Crystal & Symmetry & Case & Method & Result & experiment \\
\hline
trigonal Li$_{2}$ZrN$_{2}$ & #164 & +2% [11$\bar{2}$0] uniaxial strain & DFT (PBEsol) & minimum optical phonon frequency ω$_{min}$ at the Γ point (imaginary modes negative) 190.5 1/cm; basal-plane (⊥ c) lattice thermal conductivity at T = 300 K 14.01 W/m-K; lattice thermal conductivity in the c direction at 300 K 6.889 W/m-K & - \\
MgZnSe2 & P3m1 & - & DFT-LDA & average volume per atom 23 Å³ per atom & - \\
zinc-blende CdS & #216 & +0.75% (110) biaxial strain & Stillinger-Weber (force field) & energy relative to the unstrained structure 1.160 meV per atom; avg. in-plane stress (+ = tension) 0.989 GPa & - \\
defect chalcopyrite ZnGa$_{2}$Te$_{4}$ & - & - & DFT (PBE) & computed minimum vertical band gap 1.003 eV & band gap = 1.35 eV (defect chalcopyrite, 298 K) \\
3R-ScCuO$_{2}$ & - & - & PET-OMAD-S (machine-learned potential) & minimum optical phonon frequency ω$_{min}$ at the Γ point (imaginary modes negative) 116.7 1/cm & - \\
Ge5Si & I-4m2 & - & DFT (PBEsol) & K$_{0}$ 72 GPa & - \\
NaNCO & R3m & +1.2% biaxial strain in the (0001) plane & DFT (PBEsol) & computed minimum vertical band gap 4.562 eV & - \\
tetragonal Na$_{2}$HgO$_{2}$ & #139 & pressure: 5 GPa & DFT (PBEsol) & minimum optical phonon frequency ω$_{min}$ at the Γ point (imaginary modes negative) 101.4 1/cm; orientation-averaged phonon thermal conductivity at 300 K 9.872 W/m-K; basal-plane (⊥ c) lattice thermal conductivity at T = 300 K 8.956 W/m-K; lattice thermal conductivity in the c direction at 300 K 11.70 W/m-K; mean κ$_{lat}$ of the monoisotopic crystal at T = 300 K 9.958 W/m-K & - \\